Calculated properties

compound, symmetry, system, theory, remark, result
InAlAsSb, R3m, "Sn at the Sb position (next to 1 Al and 3 In), 1 in 8", HSE, doubtful, total spin moment per cell 0.000 μB; largest single-site spin moment (m_max) 0.000 μB
WOF₃, Cmcm, -, rVV10, -, volume per atom 12.9 A^3/atom
willemite-II silicon nitride, -, "neutral Si-site vacancy, 28-atom cell, N-rich", r²SCAN, doubtful, defect formation energy 7.68 eV
BaIrPtGa2, P4/nmm, "(100) surface, 8.7 Å film", r²SCAN, -, DOS near E_F (about ±0.2 eV) 0.423 states/eV per atom
PbZrO₃ (lead zirconate), Pbam, "P at the O position (site 5 of 5), 1 in 24", HISS, -, calculated HOMO-LUMO energy gap ΔE_HL 1.288 eV; total spin moment per cell 1 μB; largest single-site spin moment (m_max) 0.503 μB
Po₃Bi₂, R3̄m, "free-standing 2D crystal, 1 layer", PBEsol+D3, -, ionization potential (IP) 4.82 eV
CrCo₂Zn₂, I4/mmm, "neutral Cr on the Zn site, 25-atom cell", GGA-PBEsol, -, DOS near E_F (about ±0.4 eV) 0.847 states/eV per atom; spin polarization near E_F 6.22 %; total spin moment per cell 2.714 μB; largest single-site spin moment (m_max) 2.288 μB
Ba₃LaO₄(010) surface, C2/m, 7.5 Å film, BEEF-vdW, doubtful: it includes the strain energy of another functional's geometry, surface energy per unit area 0.63 J m-2
V₅GaAl₂(100) surface, I4/mmm, 7.3 Å film, GGA-PBEsol, -, DOS near E_F (about ±0.2 eV) 0.919 states/eV per atom
TaNb₂Si₆(001) surface, C222, 19.7 Å film, r²SCAN, -, DOS near E_F (about ±0.2 eV) 0.497 states/eV per atom
SrPtAgGa₂, Cmme, "Au at the Ag position, 1 in 6", HSE, doubtful: it includes the strain energy of another functional's geometry, substitution energy -0.72 eV
HfWTi₂O₈, C222, "neutral O-site vacancy (next to 1 Hf and 2 Ti), 36-atom cell, from the pure elements", LDA, doubtful: it includes the strain energy of another functional's geometry, defect formation energy 6.82 eV